{"compound": "Ba5SnTe6", "space_group": "#12", "system": "Dy replacing Sn, in the growth limit that most favours this defect", "method": "r2SCAN+rVV10 with HSE06 band edges", "E_form (E_F at midgap) [eV]": -0.05}
{"compound": "PtTe", "space_group": "R-3m", "method": "r2SCAN+rVV10", "shortest Pt–Te distance [Å]": 2.60}
{"compound": "GeTaS₃", "space_group": "Pnma", "system": "(001) slab, outermost layer S (out of TaS₂), subsurface Ge, S, TaS (out of TaS₂) and TaS₂", "method": "r2SCAN+rVV10", "outward displacement of the outermost S atoms relative to the slab centre [Å]": 0.12}
{"compound": "SrCaSi", "space_group": "Pnma", "system": "La_Sr defect", "method": "DFT-HSE06", "(+/0) CTL above the VBM [eV]": 0.86, "(+/0) CTL below the CBM [eV]": 0.00}
{"compound": "Mn3Ag0.5Cu0.5N", "space_group": "Pm-3m", "system": "random alloy", "method": "DFT-r2SCAN", "site-averaged size of the atomic-sphere spin moment on manganese [Bohr magnetons]": 3.24, "site-averaged size of the atomic-sphere spin moment on nitrogen [Bohr magnetons]": 0.06}
{"compound": "Ag₂GaAlSe₄", "space_group": "I-4", "system": "(110) slab, outermost layer Se, subsurface AgGa, from the bulk band edges", "method": "r2SCAN+rVV10", "ionisation energy [eV]": 5.81}
{"compound": "SrSc2O4", "space_group": "Pnma", "system": "N on O's site, site 4c at 0.29 0.25 0.84, in the growth that favours it most", "method": "r2SCAN with HSE06 band edges", "E_form (E_F at midgap) [eV]": 1.61}
{"compound": "PbTe₂", "space_group": "Pa-3", "system": "(100) slab, outermost layer Te, subsurface Pb", "method": "r2SCAN+rVV10", "azimuthally averaged tensile surface stress [N/m]": 0.4}
{"compound": "ordered GeTe₀.₅Se₀.₅", "space_group": "R-3m", "system": "(10-11) slab, outermost layer half a plane of Se, subsurface Ge, from the bulk band edges", "method": "DFT-r2SCAN", "electron affinity [eV]": 4.10}
{"compound": "HoCo₂Si₂", "space_group": "I4/mmm", "system": "(101) slab, outermost layer half a plane of Ho, subsurface Co", "method": "DFT-r2SCAN", "electron work function [eV]": 3.47}
{"compound": "cubic La2O3", "space_group": "Ia-3", "system": "neutral La vacancy, site 24d at 0.28 0 0.25, La-rich", "method": "DFT-r2SCAN", "formation energy [eV]": 12.54}
{"compound": "MgₓZn₁₋ₓTe (x = 0.756)", "space_group": "F-43m", "system": "random alloy", "method": "DFT-HSE06", "X-valley bandgap measured from the VBM [eV]": 3.40}